Ba3MgS3Cl2 (0001) in P63/mcm, no. 193; r2SCAN+rVV10; ionization potential: 5.45 eV
Rb2ThF6 in P-62m; hybrid DFT (HSE06); theoretical least direct gap: 8.78 eV
AcCuSi in P63/mmc, no. 194; DFT (r2SCAN); density: 7.54 g/cm³; cohesive energy: 4.62 eV/atom; states at Fermi level: 0.296 per eV per atom
KLuSnO4 in P21/c, no. 14; hybrid DFT (HSE06); theoretical least direct gap: 4.07 eV
Li2PtCl6 in P-31m, no. 162; r2SCAN+rVV10; energy of formation: -1.36 eV per atom
zircon-type ScPO4 in I41/amd; DFT (r2SCAN); density: 3.69 g/cm³; energy above competing phases: -154 meV/atom; cohesive energy: 6.29 eV/atom [experiment: density = 3.7 g/cm³ (tetragonal)]
Fe2PdS6 in P21/c, no. 14; hybrid DFT (HSE06); theoretical band gap: 0.00 eV
potassium orthovanadate in P213, no. 198; hybrid DFT (HSE06); theoretical band gap: 5.74 eV